{"formula": "N6Nb5", "sg": "P6_3/mcm", "xc": "DFT (PBEsol)", "phonon-limited resistivity at 300 K along the best direction [μΩ cm]": 91.20, "ratio of the highest to the lowest resistivity by direction": 1.27, "phonon-limited resistivity at 77 K by Ziman's formula [μΩ cm]": 10.17, "rise of the phonon-limited resistivity with temperature at 300 K [% per K]": 0.432, "Drude lifetime of the electrons at 300 K [fs]": 5.4, "plasma energy in PBEsol [eV]": 2.91}